At the BEEF-vdW level, the (010) surface of RaAg$_2$SnSe$_4$ (I222) (11.3 Å thick layer) shows a valence band maximum below the vacuum level of 5.6 eV.
At the PBEsol level, the (100) surface of V$_3$W$_3$Mo$_2$ (Immm) (4.6 Å thick layer) shows a density of states within about 0.2 eV of the Fermi energy of 1.052 states/eV per atom.
According to r2SCAN, InAu$_3$Sb (Pmmn) has a volume per atom of 21 Å3/atom.
According to r2SCAN, Ca$_3$Mg$_7$Zn$_2$ (R$\bar{3}$m) has a density of states within about 0.4 eV of the Fermi energy of 0.550 states/eV per atom.
At the PBEsol level, the point defect Mn$_{\mathrm{Nb}}$ in ordered Ta$_{0.5}$Nb$_{0.5}$C (P$\bar{6}$m2) (1 in every 8 substituted) shows a density of states within about 0.4 eV of the Fermi energy of 0.418 states/eV per atom, a spin polarization P close to the Fermi level of 4.47 %, a net spin magnetization integrated over the cell of 2.733 μ_B and a largest local spin magnetic moment μ$_{spin}$ of 2.331 μ_B.
At the r2SCAN level, Ti$_8$Mn$_2$Co$_5$Rh (I4/mmm) (remark: doubtful: it includes the strain energy of another functional's geometry) shows a formation enthalpy of -0.4 eV/atom.
According to HSE06, the point defect In$_{\mathrm{Ca}}$ in a sheet of CaTlBr$_3$ (1 in every 6 substituted) has a computed largest energy gap near the Fermi level of 1.989 eV, a computed highest occupied to lowest unoccupied eigenvalue gap of 0.890 eV, a net spin magnetization integrated over the cell of 1 μ_B and a largest local spin magnetic moment μ$_{spin}$ of 0.392 μ_B.
According to r2SCAN, MoRh3Al2 (P4/mmm) has a density of states within about 0.4 eV of the Fermi energy of 0.416 states/eV per atom.
According to r2SCAN+rVV10, the (010) surface of ordered Hg$_{0.5}$Zn$_{0.5}$Te (Pna2$_1$) (8.9 Å thick layer) has a computed lowest direct band-gap energy E$_{dir}$ of 1.733 eV.
According to r2SCAN, Co substituting for Li in K2LiSb (Cmcm) (1 in 8) has a cell parameter a of 10.54 angstrom, a cell length b of 8.595 angstrom, a lattice parameter c of 6.230 angstrom, an average of the 2 shortest interatomic distances from the doping site of 2.556 angstrom and a change in cell volume per atom of -1.082 %.
According to SG4, YAgTe$_2$O$_8$ (I$\bar{4}$) has a computed highest occupied to lowest unoccupied eigenvalue gap of 0.186 eV.
According to HSE06, the (001) surface of C54 RuAl$_2$ (11.0 Å thick layer) (remark: doubtful) has an electron work function of 4.5 eV.
At the SevenNet-0 (machine-learned potential) level, Fe6AlIn3Si6 (P1) shows a formation enthalpy of -0.3 eV/atom.
According to PET-OMat-S (machine-learned potential), La$_5$Sn$_2$Ge (Pbam) has a lowest ω$_{opt}$(Γ) (< 0 if imaginary) of 42.67 cm^-1.
According to MACE-MPA-0 (machine-learned potential), Cl substituting for S (next to 1 In, 1 Mg and 2 Sc) in MgScInS4 (Imma) (1 in 16) has an energy of substitution of -0.7 eV.
At the MACE-MPA-0 (machine-learned potential) level, a neutral C interstitial in Zr2TiMoC4 (R3m) (32-atom cell, from the pure elements) shows a defect formation enthalpy ΔH$_f$ of 3.0 eV.